Calculated properties

r²SCAN+rVV10 predicts that AsCl11 (space group P-1) has a nearest neighbours (Cl–Cl) of 2.13 Å and a nearest neighbours (As–Cl) of 2.23 Å.
r²SCAN+U+rVV10 predicts that Tl2MnBr4Cl2 (space group I4/mmm) has a nearest neighbours (Mn–Cl) of 2.28 Å, a nearest neighbours (Mn–Br) of 2.47 Å and a nearest neighbours (Tl–Br) of 3.51 Å.
r²SCAN+rVV10 predicts that C13H10Br2N2O (space group P21212) has a nearest neighbours (H–N) of 1.02 Å, a nearest neighbours (C–H) of 1.08 Å, a nearest neighbours (C–O) of 1.24 Å, a nearest neighbours (C–C) of 1.39 Å and a nearest neighbours (C–Br) of 1.90 Å.
DFT-r2SCAN gives Fe2RhPd5 (space group Pbam) a nearest neighbours (Fe–Rh) of 2.67 Å, a nearest neighbours (Fe–Pd) of 2.69 Å and a nearest neighbours (Pd–Pd) of 2.70 Å.
DFT-r2SCAN gives SrIrTeO6 (space group P-31c) a nearest neighbours (Te–O) of 1.95 Å, a nearest neighbours (Ir–O) of 2.00 Å and a nearest neighbours (Sr–O) of 2.53 Å.
r²SCAN+U predicts that K11LiMn4O16 (space group I-42m) has a nearest neighbours (Mn–O) of 1.69 Å, a nearest neighbours (Li–O) of 1.91 Å and a nearest neighbours (K–O) of 2.62 Å.
r²SCAN+rVV10 predicts that C14H11O4Rb (space group C2/c) has a nearest neighbours (H–C) of 1.08 Å, a nearest neighbours (H–O) of 1.21 Å, a nearest neighbours (C–O) of 1.24 Å, a nearest neighbours (C–C) of 1.39 Å and a nearest neighbours (Rb–O) of 2.88 Å.
DFT-r2SCAN gives Ba2Cu2Zn3 (space group C2/m) a nearest neighbours (Cu–Zn) of 2.49 Å and a nearest neighbours (Ba–Cu) of 3.20 Å.
DFT-r2SCAN gives ZrGaH (space group Pnma) a nearest neighbours (Zr–H) of 2.09 Å and a nearest neighbours (Ga–Ga) of 2.45 Å.
r²SCAN+U predicts that Na2LiTiF6 (space group P21/c) has a nearest neighbours (Ti–F) of 1.94 Å, a nearest neighbours (Li–F) of 2.00 Å and a nearest neighbours (Na–F) of 2.27 Å.
DFT-r2SCAN gives Li2Sn (space group Cmcm) a nearest neighbours (Li–Li) of 2.91 Å and a nearest neighbours (Li–Sn) of 2.93 Å.
r²SCAN+U gives Sr2BiCoO6 (space group I4/m) a nearest neighbours (Co–O) of 1.90 Å, a nearest neighbours (Bi–O) of 2.08 Å and a nearest neighbours (Sr–O) of 2.58 Å.